formula; case; functional; remark; initial-state In 1s binding-energy shift (relative to its element's mean in the defect-free film) [eV]; initial-state In 1s binding-energy shift (relative to the same atom without the defect) [eV]
amorphous multicomponent oxide with In, Ga and Zn cations in a mole ratio of 3:1:2; "In atom (bonded to 5 O; to 6 O without the defect; 2.46 Å from the defect) at an O vacancy holding one H (charge +1; as H on metal; the missing O was bonded to 3 In and 1 Zn; nearest metals Zn at 1.7 Å, In at 2.2 Å, In at 2.5 Å, In at 2.6 Å and In at 3.4 Å)"; r2SCAN; "not checked against measurements; a learned potential made the glass; includes a lasting rearrangement of the glass; without the cell's charged background, about 0.2 eV higher per unit of positive charge; with the core hole its sign may differ"; 0.03; 0.29